Crystal  System  Functional  Remark  Result
Cl-terminated Si(100)-(2×1) (one Cl per dimer atom)  etch step (*Si)2(*SiCl)SiCl + CF3(g) → (*Si)2SiCl(CF3) + *SiCl• (CF3• breaking the Si-Si dimer bond), lateral cell size: 1.18 nm²  transition-state theory on HSE06-D3(BJ)//r²SCAN+rVV10 with a ωB97M-V cluster correction  r2SCAN+rVV10 missed its lab check on barriers; a lower path may exist; semilocal DFT tends to lower or remove radicals' barriers  decadic logarithm of the barrier-crossing frequency per vacant site in s⁻¹ from the gas at 1 Torr and 25 °C -12.7; decadic logarithm of the barrier-crossing frequency per vacant site in s⁻¹ from the gas at 1 Torr and 250 °C -6.6; decadic logarithm of the barrier-crossing frequency per vacant site in s⁻¹ from the gas at 1 Torr and 600 °C -3.2; base-10 logarithm of the first-order rate constant in s⁻¹ for reaction of the adsorbed reactant at 25 °C -4.5; base-10 logarithm of the first-order rate constant in s⁻¹ for reaction of the adsorbed reactant at 250 °C 2.1
bare RuO2(110)  ordered monolayer of the carboxylic acid C5H10O2 (R-COOH → RCOO* + H*, R = butyl, H* on a surface anion), 2.55 molecules per nm², 1 per cell  optB88-vdW on rev-vdW-DF2 geometries  this kind of calculation missed its lab check; r2SCAN+rVV10's magnetism here may be an artefact; such changes were mostly too negative; noisy by about 0.05 eV; without spin, though the layer may be magnetic  coating-induced work function change -0.96 eV
TiSi2(001) (Strukturbericht C54, clean surface)  S atom (bonded to C, and to Si and Ti of the surface) of intact adsorbed COS, adsorption density 0.64 nm⁻²  r²SCAN on r²SCAN+rVV10 geometries  the thin slab distorts; the surface is metastable, as it has a lower form; partly dissociated, with a bond stretched by over 18%  Q_Bader of S (ground state) -0.74 e; Bader atomic charge q(S) in the core-hole final state, hole charge counted -0.55 e; adsorbate Bader electron gain in the core-hole state (overstates charge transfer) 0.70
SiO2(101) (α-cristobalite, single SiOH: 4.9 nm⁻²)  C atom (in C4H13N2O3Si; bonded to 3 H and N; one of 3 alike) of the adsorbed product of the step O-SiH(NMe2)2* + O3 → O-SiH(NMe2)(NMeCH2-OOOH)* (earlier: SiH(NMe2)3 binds at O-H and loses NMe2 as HNMe2), adsorption density 0.61 nm⁻²  PBEsol ΔSCF on r²SCAN+rVV10 geometries  not checked against measurements; the product may have lower forms  ΔBE(C 1s) vs. C bonded to 3 H and N in SiH(NMe2)3(g) 0.23 eV